H-covered Si(111), reaction Si3H8(g) + H* → SiH3* + Si2H6(g) (exchange with a surface group; the molecule's Si atom gives one of its own H atoms to the leaving group, and takes the surface's) at a surface Si atom, 1.15 nm² cell | transition-state theory on ωB97M-V//r²SCAN+rVV10 (remark: not checked against measurements; a higher saddle may lie on the way) | log10 of the rate of crossing the barrier in s⁻¹ (from the gas at 1 Torr, per free site, 400 °C) -9.1 | log10 of the rate of crossing the barrier in s⁻¹ (from the gas at 1 Torr, per free site, 600 °C) -6.6 | log10 of the rate of crossing the barrier in s⁻¹ (from the gas at 1 Torr, per free site, 800 °C) -5.0 | log10 of the rate of crossing the barrier in s⁻¹ (from the gas at 1 Torr, per free site, 1000 °C) -3.8 | log10 of the rate constant of crossing the barrier in s⁻¹ (from the adsorbed state, 400 °C) -0.6 | log10 of the rate constant of crossing the barrier in s⁻¹ (from the adsorbed state, 600 °C) 2.4
α-cristobalite SiO2(101) with 4.9 single silanols per nm², etch step (*O)3SiH + H2O(g) → (*O)3Si(OH) + H2(g) (H2O replacing H), 1.63 nm² cell | transition-state theory on HSE06-D3(BJ)//r²SCAN+rVV10 with a ωB97M-V cluster correction (remark: r2SCAN+rVV10 missed its lab check on barriers) | log10 of the rate of crossing the barrier in s⁻¹ (from the gas at 1 Torr, per free site, 250 °C) -10.3 | log10 of the rate of crossing the barrier in s⁻¹ (from the gas at 1 Torr, per free site, 600 °C) -5.4 | log10 of the rate constant of crossing the barrier in s⁻¹ (from the adsorbed state, 25 °C) -19.7 | log10 of the rate constant of crossing the barrier in s⁻¹ (from the adsorbed state, 250 °C) -6.0 | log10 of the rate constant of crossing the barrier in s⁻¹ (from the adsorbed state, 600 °C) 1.3